{"formula": "lead monotelluride", "sg": "Fm-3m", "case": "(110)-oriented surface, 16.2 Å slab, with a stepped cut in a cell of 6.54 × 9.24 Å, for the Pb atom 2.24 Å below the outermost atom", "xc": "DFT (r2SCAN)", "Bader charge [e]": 0.74, "nearest Pb–Te separation [Å]": 3.081}
{"formula": "single gas-phase pair of neutral P and Lu atoms", "case": "lowest electronic state found, relative to the separate atoms", "xc": "scalar-relativistic LDA", "remark": "not checked against measurements", "interaction energy at a separation of 0.25 Å [eV]": 9958.6, "interaction energy at a separation of 0.3 Å [eV]": 6306.2, "interaction energy at a separation of 0.35 Å [eV]": 4203.5, "interaction energy at a separation of 0.4 Å [eV]": 2917.7, "interaction energy at a separation of 0.45 Å [eV]": 2075.7, "interaction energy at a separation of 0.5 Å [eV]": 1496.1}
{"formula": "Ru at the coincidence interface of Cu(111) with Ti(0001)", "case": "one solute atom per 0.66 nm², matched at 4:3 surface cells, rotated by 30°, Ti strained by -0.6% and -0.6%", "xc": "DFT-PBEsol", "remark": "the same calculation in r2SCAN missed its lab check; an idealized interface, with no sites tried inside the Ti; the conductor would break within itself first", "Rice-Wang change in work of separation per solute atom, solute on the Cu fracture surface (negative if embrittling) [eV]": 1.28}
{"formula": "the aqueous cleavage of the Si-Si bond of SiH(OH)-SiH2 in the ring SiH(OH)(SiH2)3 (a cluster model of amorphous silicon) by HF", "case": "3 further explicit waters, etchant at 1 mol/L, associative path", "xc": "DLPNO-CCSD(T)/CBS//B3LYP-D4 plus ωB97M-V/SMD solvation", "remark": "this method missed its lab check", "ΔG‡ at 25 °C (maximum rise in G from the reactants or any prior minimum) [kJ mol⁻¹]": 64.3, "log10 of the per-bond transition state theory rate in s⁻¹ at 25 °C in 1 M etchant": 1.5}
{"formula": "interstitial hydrogen in amorphous InGaZnO4", "case": "charge -1, as a hydroxyl whose O is bonded to Zn at 1.97 Å, Zn at 2.15 Å, Ga at 2.18 Å, with the next O 1.71 Å from H", "xc": "DFT (r2SCAN)", "remark": "a learned potential made the glass; this method's wavenumbers just missed their lab check", "harmonic wavenumber of the O–H stretching mode [cm-1]": 3320, "length of the O–H bond [Å]": 0.983, "H Bader charge [e]": 0.61}
{"formula": "amorphous mixed oxide of indium, gallium and zinc in the atomic proportions 2:1:1", "case": "O atom (bonded to 2 In, 1 Ga and 1 Zn; 3.55 Å from the defect) at interstitial H (charge -1; as a hydroxyl; nearest metals Zn at 2.5 Å, Ga at 2.8 Å, In at 2.8 Å, In at 3.0 Å and In at 3.0 Å)", "xc": "DFT (r2SCAN)", "remark": "not checked against measurements; a learned potential made the glass; it may ionize in a larger cell; metals trap two of the electrons, and in HSE06 such forms are almost never as stable as charge +1; without the cell's charged background, about 0.2 eV higher per unit of positive charge; with the core hole its sign may differ", "initial-state contribution to the O 1s binding energy shift from the average over O atoms in the defect-free film [eV]": 0.41, "initial-state O 1s core-level binding energy shift relative to the same atom in the defect-free structure [eV]": 0.03}
{"formula": "amorphous indium-gallium oxide (1:1 In:Ga)", "case": "O atom (bonded to 1 In and 2 Ga; 3.89 Å from the defect) at interstitial H (charge -1; as a hydroxyl; nearest metals In at 2.6 Å, In at 2.7 Å, Ga at 2.8 Å, In at 2.8 Å and In at 3.0 Å)", "xc": "DFT (r2SCAN)", "remark": "not checked against measurements; a learned potential made the glass; the structure isn't a minimum in HSE06; metals trap two of the electrons, and in HSE06 such forms are almost never as stable as charge +1; includes a lasting rearrangement of the glass; without the cell's charged background, about 0.2 eV higher per unit of positive charge; with the core hole its sign may differ", "initial-state contribution to the O 1s binding energy shift from the average over O atoms in the defect-free film [eV]": -0.52, "initial-state O 1s core-level binding energy shift relative to the same atom in the defect-free structure [eV]": -0.07}
{"formula": "F-doped amorphous In-Ga-O (one F_O, In:Ga = 1:2)", "case": "at an O site originally bonded to Ga at 1.81 Å, Ga at 1.86 Å, In at 2.06 Å", "xc": "hybrid DFT (HSE06)", "remark": "a learned potential made the glass; not checked against measurements; one site in one model", "O vacancy filling energy relative to ½F2 (q = 0 empty, q = +1 filled, EF at the CBM, negative if exothermic) [eV]": -3.68, "O vacancy filling energy relative to ½F2 (q = +2 empty, q = +1 filled, EF at the CBM, negative if exothermic) [eV]": -4.72}
{"formula": "gas-phase EI fragmentation pathway Pt(C2H4)(CO)3 + e⁻ → [Pt(CO)3]⁺ + C2H4 + 2e⁻", "xc": "B2GP-PLYP-D3(BJ)//ωB97X-D3(BJ)", "remark": "not checked against measurements", "thermochemical threshold at 0 K [eV]": 9.11}
{"formula": "otherwise clean Si(001)-(2×1) surface", "case": "band of the Ge-H stretch of GeH bonded to Ge and two Si (one mode per cell) at the reacting site before the step Cl* + H* → HCl(g) (at the two atoms of one dimer (Ge-Cl and Ge-H)), 2.4 nm² cell", "xc": "r²SCAN+rVV10", "average bond length for the stretching mode [Å]": 1.534, "Cartesian IFC between the bonded atoms in the bond direction [eV/Å²]": 15.6}
{"formula": "single gas-phase pair of neutral Ru and Cs atoms", "case": "lowest electronic state found, spin-unrestricted", "xc": "scalar-relativistic MP2", "remark": "unlike r2SCAN's", "net number of unpaired electrons at 2.4 Å": 1}
{"formula": "CH3N adsorbed on Si/Ti-terminated C54-TiSi2(131) (axes a < b < c)", "xc": "rev-vdW-DF2", "remark": "this method missed its lab check", "energy of formation from CH4(g), NH3(g) and H2(g) [eV]": -0.42}
{"formula": "single gas-phase pair of neutral Mg and Ag atoms", "case": "lowest electronic state found, spin-unrestricted", "xc": "scalar-relativistic Hartree-Fock", "remark": "unlike r2SCAN's", "net number of unpaired electrons at 0.7 Å": 3, "net number of unpaired electrons at 1 Å": 3}
{"formula": "Zr(NMe2)4 adsorbed on amorphous SiO2 with 4.1 OH per nm²", "case": "coverage 0.69 per nm², reacted: ZrC8H26N4 (with H2 from the surface, on O)", "xc": "ωB97M-V//r²SCAN+rVV10", "remark": "the same calculation in r2SCAN+rVV10 missed its lab check; one small patch, and a learned potential made the glass; the surface is metastable, as it has a lower form; other products may be lower", "reactive adsorption energy relative to the gas-phase molecule (negative = exothermic) [eV]": -3.75}
{"formula": "amorphous gallium-zinc oxide (1:5 Ga:Zn)", "case": "O atom (bonded to 4 Zn; 4.00 Å from the defect) at an O vacancy holding two H (charge +2; as one H on metal and a hydroxyl; the missing O was bonded to 4 Zn; nearest metals Zn at 2.1 Å, Zn at 2.2 Å, Zn at 2.3 Å, Zn at 2.8 Å and Zn at 3.7 Å)", "xc": "DFT (r2SCAN)", "remark": "not checked against measurements; a learned potential made the glass; without the cell's charged background, about 0.2 eV higher per unit of positive charge; with the core hole its sign may differ", "initial-state contribution to the O 1s binding energy shift from the average over O atoms in the defect-free film [eV]": 0.54, "initial-state O 1s core-level binding energy shift relative to the same atom in the defect-free structure [eV]": 0.19}
{"formula": "product complex for the gas-phase protonolysis reaction InF3 + HCl → InClF2 + HF", "case": "singlet", "xc": "ωB97M-V//ωB97X-D3(BJ)", "remark": "not checked against measurements", "H − H(separated reactants) at 298 K [kJ mol⁻¹]": -118.1}
{"formula": "amorphous mixed oxide of indium, gallium and zinc in the atomic proportions 1:1:2", "case": "O atom (bonded to 1 In, 1 Ga and 1 Zn; 2.69 Å from the defect) at interstitial H (charge +1; as a hydroxyl; nearest metals Ga at 2.4 Å, Zn at 2.5 Å, Zn at 2.6 Å, Zn at 2.8 Å and Ga at 2.9 Å)", "xc": "DFT (r2SCAN)", "remark": "such values missed their lab check; a learned potential made the glass; the sign means little, as η is near 1", "¹⁷O quadrupole coupling C_Q (eQV_zz/h) [MHz]": 3.65, "asymmetry parameter of the nuclear quadrupole interaction": 0.98}
{"formula": "the reaction AlCl2F* → AlClF* + Cl* on Al/Ni-terminated NiAl(110)", "xc": "RPBE//rev-vdW-DF2", "activation energy from the adsorbed reactant [eV]": 0.42, "ETS − E(gas-phase reactant) [eV]": -0.53}
{"formula": "Zn on Ge's site in free-standing monolayer GeS (puckered)", "xc": "hybrid DFT (HSE06)", "remark": "such sites, shapes and spins missed their lab check", "total spin moment, charge state 0 [μ_B]": 0.0, "nearest-neighbour Zn–S distance in charge state 0 [Å]": 2.25, "Zn Bader charge, charge state 0 [e]": 0.94, "total spin moment, charge state -1 [μ_B]": 1, "nearest-neighbour Zn–S distance in charge state -1 [Å]": 2.25, "Zn Bader charge, charge state -1 [e]": 0.85}
{"formula": "HNEt2 adsorbed on bare TiN(100)", "case": "coverage 0.86 per nm², intact", "xc": "rev-vdW-DF2", "remark": "the same calculation in r2SCAN+rVV10 missed its lab check", "E_slab+ads − E_slab − E_ads,free [eV]": -1.02}
{"formula": "8-cation-layer α-Al2O3(0001) slab (corundum, R-3c) in vacuum", "case": "indexed on a 4.8 × 4.8 × 13.0 Å cell, with 2 H2O taken up on each face per 20 Å² cell", "xc": "one-shot HSE06 on r²SCAN+rVV10 orbitals and geometries", "remark": "the same calculation in r2SCAN+rVV10 missed its lab check", "surface energy σ (mean of both faces, relative to the crystal and free H2O at 0 K) [J/m²]": -0.17, "adsorption energy per H2O relative to the bare film (negative if favorable) [eV]": -1.167}
{"formula": "AlMe3 adsorbed on bare α-MoO3(010)", "case": "coverage 0.77 per nm², intact", "xc": "r²SCAN+rVV10", "remark": "the gap nearly closes, so it's sensitive to the cell and method; at best metastable, as a reacted form is lower in r2SCAN+rVV10", "min. d(Al–O), adsorbate Al to surface O [Å]": 1.90, "maximum change in Al–C bond length upon adsorption [Å]": 0.041}
{"formula": "Mg dissolved interstitially in low-k organosilicate glass (SiCOH) with two CH3 groups for every three Si", "case": "Fermi level at mid-gap", "xc": "r²SCAN+rVV10 on r²SCAN geometries", "remark": "not checked against measurements; the glass is a bond-switching model", "lowest-energy charge state [e]": 2}
{"formula": "post-reaction complex of the ligand exchange ZrCl4 + Zn(C2H5)2 → Zr(C2H5)Cl3 + Zn(C2H5)Cl in the gas phase", "case": "singlet", "xc": "PBE0-D3(BJ)//ωB97X-D3(BJ)", "remark": "not checked against measurements", "H − H(separated reactants) at 298 K [kJ mol⁻¹]": -56.4}